Al3 B5 N8 (Cm, #8) (uniaxially strained by -2% along [100]) was studied in r2SCAN, where its distance from B to its farthest first-shell neighbor equals 1.696 Å and its mean transverse strain ε_trans equals 0.426 %. B2 In1 N7 Sc4 (Cm, #8) ((001) in-plane biaxial strain of +0.5%) was studied in PBE, where its distance from B to its farthest first-shell neighbor equals 1.420 Å and its lattice strain Δd/d0 of the (001) planes equals -0.439 %. Within rev-vdW-DF2, AlBP2 (C2/m) (at 2 GPa) is found to have a distance from B to its farthest first-shell neighbor of 2.180 Å and a ΔV/V0 of -1.890 %. B1 Co1 Mo1 (Pnma, #62) ((010) in-plane biaxial strain of -0.5%) was studied in PBE, where its distance from B to its farthest first-shell neighbor equals 2.411 Å and its lattice strain Δd/d0 of the (010) planes equals 0.471 %. Within PBE+D3(BJ), AlB3N4 (Pmm2) (at 1.5 GPa) is found to have a distance from B to its farthest first-shell neighbor of 1.577 Å and a ΔV/V0 of -4.356 %. B8 La1 Th1 W2 (Amm2, #38) ((001) in-plane biaxial strain of +1.5%) was studied in r2SCAN, where its distance from B to its farthest first-shell neighbor equals 2.107 Å and its lattice strain Δd/d0 of the (001) planes equals -0.748 %. Within PBEsol, B2 Ga1 N4 Sc1 (Amm2, #38) is found to have a distance from B to its farthest first-shell neighbor of 1.704 Å. Within PBEsol, iron monoboride (FeB) (Pnma, #62) ((001) in-plane biaxial strain of -0.5%) is found to have a distance from B to its farthest first-shell neighbor of 1.789 Å and a lattice strain Δd/d0 of the (001) planes of 0.414 %.